Simulation summary

1. LaCo₈Si₅(111) surface (No. 140), slab: large: r2SCAN r2SCAN-calculated fluorine adsorption energy ΔE_F -1.824 eV
2. HfTiZnN(010) surface (No. 63), slab: large: r2SCAN r2SCAN-calculated fluorine adsorption energy ΔE_F -1.603 eV
3. Cu₃Ge(111) surface (No. 221), slab: large: r2SCAN r2SCAN-calculated fluorine adsorption energy ΔE_F -0.313 eV
4. ZrNi₂Al₅(116) surface (No. 139), slab: large: r2SCAN r2SCAN-calculated fluorine adsorption energy ΔE_F -2.27 eV
5. ZrAgZn(103) surface (No. 129), slab: large: r2SCAN r2SCAN-calculated fluorine adsorption energy ΔE_F -2.85 eV
6. Y₃MgCu₄ (No. 166), slab: large: r2SCAN r2SCAN-calculated fluorine adsorption energy ΔE_F -3.092 eV
7. GdCoGa₂(010) surface (No. 63): r2SCAN r2SCAN-calculated fluorine adsorption energy ΔE_F -2.523 eV
8. WSi(110) surface (No. 129), slab: large: r2SCAN r2SCAN-calculated fluorine adsorption energy ΔE_F -1.039 eV
9. Ti3TcZn2 (P4/mmm), (001) surface: r2SCAN r2SCAN-calculated fluorine adsorption energy ΔE_F -2.332 eV
10. Hf₃Fe₈Ga(112̄0) surface (No. 160), slab: large: r2SCAN r2SCAN-calculated fluorine adsorption energy ΔE_F -2.407 eV
11. ScZrMnCo₃(112̄3) surface (No. 160): r2SCAN r2SCAN-calculated fluorine adsorption energy ΔE_F -2.801 eV
12. Sc₂Ni₁₂P₇(123̄1) surface (No. 174): r2SCAN r2SCAN-calculated fluorine adsorption energy ΔE_F -1.628 eV
13. Zr2ReIn (Fm-3m), slab: large: r2SCAN r2SCAN-calculated fluorine adsorption energy ΔE_F -2.413 eV
14. Zr₃Ga(110) surface (No. 86): r2SCAN r2SCAN-calculated fluorine adsorption energy ΔE_F -2.80 eV
15. Hf₃C₂O(011̄2) surface (No. 164), slab: large: r2SCAN r2SCAN-calculated fluorine adsorption energy ΔE_F -3.10 eV
16. ordered Hf₁.₅Zr₀.₅Tc(001) surface (No. 123): r2SCAN r2SCAN-calculated fluorine adsorption energy ΔE_F -2.644 eV
17. HfTiRe(001) surface (No. 129), slab: large: r2SCAN r2SCAN-calculated fluorine adsorption energy ΔE_F -2.665 eV
18. Mn₃Al₄(100) surface (No. 71): r2SCAN r2SCAN-calculated fluorine adsorption energy ΔE_F -1.739 eV
19. TiVN(001) surface (No. 129): r2SCAN r2SCAN-calculated fluorine adsorption energy ΔE_F -1.221 eV
20. Zr3Ge (P42/n), (110) surface: r2SCAN r2SCAN-calculated fluorine adsorption energy ΔE_F -2.844 eV
21. ZrInSn(010) surface (No. 63): r2SCAN r2SCAN-calculated fluorine adsorption energy ΔE_F -2.112 eV
22. ZrAuGa (P-6m2): r2SCAN r2SCAN-calculated fluorine adsorption energy ΔE_F -3.05 eV
23. CoIr₃(0001) surface (No. 194), slab: large: r2SCAN r2SCAN-calculated fluorine adsorption energy ΔE_F 0.108 eV
24. Zr₅Ga₄(101̄0) surface (No. 193): r2SCAN r2SCAN-calculated fluorine adsorption energy ΔE_F -2.803 eV
25. Y₂Fe₃Al(112̄3) surface (No. 166), slab: large: r2SCAN r2SCAN-calculated fluorine adsorption energy ΔE_F -2.908 eV
26. Mn2Al5 (P63/mmc), (0001) surface: r2SCAN r2SCAN-calculated fluorine adsorption energy ΔE_F -2.175 eV
27. MnCoAl₂(102) surface (No. 123): r2SCAN r2SCAN-calculated fluorine adsorption energy ΔE_F -1.604 eV
28. DyFe₅B₂(001) surface (No. 71), slab: large: r2SCAN r2SCAN-calculated fluorine adsorption energy ΔE_F -3.049 eV
29. Zr₆C₅O (No. 12): r2SCAN r2SCAN-calculated fluorine adsorption energy ΔE_F -1.761 eV
30. HfTa₅C₄(112̄) surface (No. 12): r2SCAN r2SCAN-calculated fluorine adsorption energy ΔE_F -2.637 eV
31. Nb5GaSb2 (I4/mcm): r2SCAN (remark: −2.63 eV and −2.19 eV on other faces) r2SCAN-calculated fluorine adsorption energy ΔE_F -2.286 eV
32. Fe₃Al(110) surface (No. 225): r2SCAN r2SCAN-calculated fluorine adsorption energy ΔE_F -1.277 eV